DFT results

monoclinic K2 N4 Np1 Pu1 (P2/m) by DFT (r2SCAN) -> magnetization M 0.62 Bohr magnetons per atom
PmPdSb (F-43m) by r²SCAN+rVV10 (remark: 4f levels left out) -> energy above the convex hull 0.0 meV/atom, ρ 8.41 g/cm^3, E_form (SOC) -1.233 eV atom⁻¹
Cs2Ag2TiS4 (P42/mcm) by r²SCAN+rVV10 -> effective mass of electrons in the (001) plane 0.95 m0, electron effective mass me* along the c direction 1.1 m0
cubic Ba1 In1 Sr1 Zn1 (F-43m) by DFT (r2SCAN) -> mean net atomic charge of Ba from Bader analysis 1.06 e, mean net atomic charge of Sr from Bader analysis 1.28 e, mean net atomic charge of Zn from Bader analysis -0.90 e, mean net atomic charge of In from Bader analysis -1.44 e
Mn2Ir (Cmcm) by DFT (r2SCAN) -> magnetization M 0.00 Bohr magnetons per atom
orthorhombic Cs1 F3 Sn1 (Pnma) by DFT (r2SCAN) -> minimum Sn–F interatomic distance 2.03 angstrom, minimum Cs–F interatomic distance 3.01 angstrom
Y3TaPd12 (P4/mmm) by DFT (r2SCAN) -> electric field gradient Vzz at Ta -5.98 ×10²¹ V/m², quadrupole asymmetry parameter for tantalum 0.00, size of the Ta NMR quadrupolar coupling CQ 459 MHz, highest NQR transition frequency for Ta 98.3 MHz
hexagonal B2 Nd1 Ru3 (P6/mmm) by DFT (r2SCAN) -> Drude plasma energy ħΩ_p 4.44 eV, RMS Fermi velocity 4.15 ×10⁵ m/s, ρ0λ product 11.3 ×10⁻¹⁶ Ω m², minimum plasma frequency 4.08 eV, ωp,max 5.09 eV, ρλ along the most favorable axis 9.48 ×10⁻¹⁶ Ω m²
tetragonal Au1 N1 Ta1 V2 (P4/mmm) by DFT (r2SCAN) -> density of states at the Fermi energy including spin-orbit interaction 0.53 per eV per atom
Zr3TaN2 (Cmcm) by DFT (r2SCAN) -> average Bader volume of Zr 15.6 Å³, average Bader volume of Ta 22.3 Å³, average Bader volume of N 11.5 Å³
monoclinic C10H8Cl2Fe (C2/c) by r²SCAN+rVV10 -> n(Fe 3d) per atom summed over filled states 6.7, barycentre of the filled part of the Fe 3d band referenced to the valence band edge Ev -0.60 eV, n(C 2p) per atom summed over filled states 3.0, n(H 1s) per atom summed over filled states 0.7, barycentre of the filled part of the H 1s band referenced to the valence band edge Ev -7.04 eV, n(Cl 3p) per atom summed over filled states 5.1
monoclinic Ba8 Sn2 Zn1 (C2/m) by DFT (r2SCAN) -> n(Ba 5p) per atom summed over filled states 6.0, barium 5p band centre (filled states only, Fermi level at zero) -14.61 eV, n(Zn 3d) per atom summed over filled states 10, zinc 3d band centre (filled states only, Fermi level at zero) -7.03 eV, n(Sn 5s) per atom summed over filled states 1.8, tin 5s band centre (filled states only, Fermi level at zero) -6.75 eV
tetragonal Au4 Mg1 Y5 (P4/mmm) by DFT (r2SCAN) -> average Bader volume of Y 17.0 Å³, average Bader volume of Mg 27.7 Å³, average Bader volume of Au 31.8 Å³
monoclinic As2 O6 Ti1 Zn1 (Pm) by DFT (r2SCAN) -> electric field gradient Vzz at Zn 7.66 ×10²¹ V/m², quadrupole asymmetry parameter for zinc 0.11, size of the Zn NMR quadrupolar coupling CQ 22.6 MHz, highest NQR transition frequency for Zn 6.77 MHz, electric field gradient Vzz at Ti 5.64 ×10²¹ V/m², quadrupole asymmetry parameter for titanium 0.54
Ba4HfN4 (P-1) by r²SCAN shifted to the HSE06 gap -> 589 nm refractive index along an indicatrix axis inclined at 19° to b 2.71, principal index of refraction at λ = 589 nm with vibration direction 42° from c 2.79, 589 nm refractive index along an indicatrix axis inclined at 43° to a 3.02
tetragonal Gd1 Na1 O1 Se1 (I-4m2) by DFT (r2SCAN) -> E_form -2.49 eV atom⁻¹